{"formula": "baddeleyite-type hafnium dioxide", "case": "H interstitial adjacent to F replacing O, charge -1, spin 1/2, on the O site with 3 Hf at a mean 2.08 Å, about C1 symmetry, nucleus: O with 3 Hf at 2.01 to 2.11 Å, 3.53 Å from the atom with the most spin", "xc": "r2SCAN on HSE06 geometries", "remark": "this charge is never the stable one; in a test radical the isotropic part was over 25% off the all-electron value", "isotropic ¹⁷O hyperfine coupling a [MHz]": -9.52, "axial ¹⁷O hyperfine coupling b (A∥ = a + 2b) [MHz]": -3.61}
{"formula": "α-quartz silicon dioxide", "sg": "No. 154", "case": "O vacancy adjacent to Hf replacing Si, charge -1, spin 1/2, about C1 symmetry, nucleus: O with 2 Si at 1.59 to 1.68 Å, 3.87 Å from the atom with the most spin", "xc": "PBEsol on HSE06 geometries", "remark": "a lower, rearranged state exists", "isotropic ¹⁷O hyperfine coupling a [MHz]": -12.8, "axial ¹⁷O hyperfine coupling b (A∥ = a + 2b) [MHz]": -2.61, "quadrupole coupling eQVzz/h of ¹⁷O [MHz]": -4.61, "net spin on the atom (in its Voronoi cell) [electrons]": 0.026}